First-principles data

hydroxylated m-HfO$_2$($\bar{1}$11) with terminal and bridging OH coverages of 2.3 and 2.3 nm⁻², surface Hf atom (bonded to 7 O; 1.8 Å below the adsorbate-free surface's top heavy atom) beside reacted HBr (split into Br (on Hf) and H (on O)), adsorbate coverage of 0.76 per nm² by r2SCAN on r2SCAN+rVV10 geometries (remark: other products may be lower) → atoms-in-molecules (AIM) charge on Hf in the ground state 2.67 e, Bader charge on core-ionised Hf, counting the hole's positive charge 2.81 e